[LDA on r2SCAN+rVV10 geometries] freestanding (001)-oriented HfO₂ thin film 6 cation layers thick, cut from the ferroelectric orthorhombic Pca2_1 phase, polar axis c, bare, faces named by its polarization as cut (remark: not checked against measurements; the film left that phase as it relaxed, and what it became depends on the search): surface excess energy per unit area relative to the parent crystal, averaged over both sides = 1.811 J/m², energy above the bulk monoclinic (P21/c) polymorph = 542.2 meV per cation, vacuum level of the positively polarized surface relative to the negatively polarized surface = 0.00 eV
[r2SCAN on r2SCAN+rVV10 geometries] freestanding (001)-oriented ZrO₂ thin film 6 cation layers thick, cut from the ferroelectric orthorhombic Pca2_1 phase, polar axis c, with 2 × (O added as a peroxide) on each face per 27 Å² cell, faces named by its polarization as cut (remark: not checked against measurements; the film left that phase as it relaxed, and what it became depends on the search): surface excess energy per unit area relative to the parent crystal and gaseous O₂ at 0 K, averaged over both sides = 1.816 J/m², excess energy over the bulk monoclinic (P21/c) polymorph and free O₂ molecules at 0 K = 554.1 meV per cation, vacuum level of the positively polarized surface relative to the negatively polarized surface = -0.01 eV
[PBEsol on r2SCAN+rVV10 geometries] freestanding (101)-oriented tetragonal Hf₀.₅Zr₀.₅O₂ (P42/nmc) thin film with a thickness of 3 cation layers, indexed on a 3.6 × 3.6 × 5.2 Å cell, Hf and Zr in alternate planes, in-plane lattice relaxed, with areas as cut, bare (remark: not checked against measurements; the film left that phase as it relaxed, and what it became depends on the search): surface excess energy per unit area relative to the parent crystal, averaged over both sides = 0.941 J/m², energy above the bulk monoclinic (P21/c) polymorph = 547.9 meV per cation, magnitude of the vacuum-level offset between the two faces = 0.02 eV
[r2SCAN+rVV10] a free-standing (001) film of 2 cation layers cut from β (C2/m) Ga2O3, indexed on a 12.2 × 3.0 × 5.8 Å cell, bare (remark: not checked against measurements; the film left that phase as it relaxed, and what it became depends on the search): surface excess energy per unit area relative to the parent crystal, averaged over both sides = 1.170 J/m², energy relative to the bulk β (C2/m) phase = 680.1 meV per cation, magnitude of the vacuum-level offset between the two faces = 0.00 eV